Computed values

## Cs2TaBr3ClI2 in Fmm2
DFT-r2SCAN results
remark: doubtful: a missing or small moment may come from starting with too little spin, or none
electronic DOS in a window of about ±0.4 eV centered on the Fermi energy: 0.753 states/eV per atom